Q: What does r²SCAN+rVV10 give for P63/mmc WS2(0001) on P63/mmc YCuO2(11-20)?
A: The work of interfacial separation is 0.462 J/m², the shortest film–substrate distance is 2.93 Å and the interface dipole potential step ΔV is 0.352 eV.

Q: What does r²SCAN+rVV10 give for P42/mnm MgF2(100) on P4/nmm BaHI(001)?
A: The work of interfacial separation is 0.443 J/m², the shortest film–substrate distance is 2.84 Å and the interface dipole potential step ΔV is -0.199 eV.

Q: What does r²SCAN with HSE06 band edges give for a GaNi/ZrO2 gate stack (remark: a learned potential made the glass; doubtful)?
A: The ΦBp is 3.85 eV.

Q: What does r²SCAN+rVV10 give for 1L-Sb2Te3/1L-MoTe2?
A: The adhesion energy is 16.4 meV/Å^2, the d_int is 3.69 Å and the potential step due to the interface dipole is 0.0338 eV.

Task: estimate the r²SCAN+rVV10 with HSE06 band edges result for orthorhombic LaRh(010)/cubic LaAlO3(110) (remark: this method failed a lab check: a barrier's change between two metals on one substrate).
Answer: ΦBn 0.654 eV and ΦBp 4.21 eV

Q: What does r²SCAN+rVV10 give for C2/m SrBi2O4(100) on Pm-3m BaSnO3(100), fit 2?
A: The work of interfacial separation is 0.711 J/m², the shortest film–substrate distance is 2.16 Å and the interface dipole potential step ΔV is -1.03 eV.

Task: estimate the r²SCAN+rVV10 with HSE06 band edges result for Fm-3m Cu(111) on R-3 CaPtF6(01-12), fit 2 (remark: this method failed a lab check: a barrier's change between two metals on one substrate).
Answer: ΦBn 1.05 eV and ΦBp 3.59 eV

Task: estimate the r²SCAN+rVV10 with HSE06 band edges result for tetragonal Ba3SiO5(110)/trigonal SiO2(10-10).
Answer: hole barrier from Ba3SiO5 into SiO2 1.86 eV and electron barrier from SiO2 into Ba3SiO5 -1.06 eV

Task: estimate the r²SCAN+rVV10 with HSE06 band edges result for tetragonal Ba3In2O6(001)/cubic NaBr(100), lattice match 2.
Answer: hole barrier from Ba3In2O6 into NaBr 0.932 eV and electron barrier from NaBr into Ba3In2O6 -2.29 eV

Q: What does r²SCAN+rVV10 give for Pbca HfO2(010) on P-31m CaSb2O6(10-12)?
A: The work of interfacial separation is 1.65 J/m², the shortest film–substrate distance is 1.96 Å and the interface dipole potential step ΔV is -0.367 eV.

Task: estimate the r2SCAN meta-GGA result for the B3FeMo4 (114) surface in I4/mcm, No. 140.
Answer: surface energy 3.35 J/m²

Task: estimate the r²SCAN+rVV10 with HSE06 band edges result for R-3m NaLuS2(0001) on I-42m Ag2BaGeS4(100).
Answer: hole barrier from NaLuS2 into Ag2BaGeS4 0.448 eV and electron barrier from Ag2BaGeS4 into NaLuS2 2.07 eV

Q: What does r²SCAN with HSE06 band edges give for the Mo/ZnTe(001) metal-semiconductor junction (remark: this method failed a lab check: a barrier's change between two contacts on one III–V crystal; this method failed a lab check: a barrier's change between two nitrides or other such compounds on Si or Ge)?
A: The ΦBn is 1.41 eV and the ΦBp is 0.545 eV.

Q: What does r²SCAN+rVV10 give for R-3m Ba3P2O8(0001) on R-3c LaAlO3(0001)?
A: The work of interfacial separation is 0.920 J/m², the shortest film–substrate distance is 2.52 Å and the interface dipole potential step ΔV is -1.97 eV.

Task: estimate the r²SCAN+rVV10 result for Pbca HfO2(011) on P21/m ZrS3(001).
Answer: work of interfacial separation 0.455 J/m², shortest film–substrate distance 2.82 Å and interface dipole potential step ΔV 0.676 eV

Task: estimate the r²SCAN+rVV10 result for an orthorhombic BaPd(111)/orthorhombic TlAgTe(100) stack.
Answer: shortest film–substrate distance 2.72 Å and interface dipole potential step ΔV -0.577 eV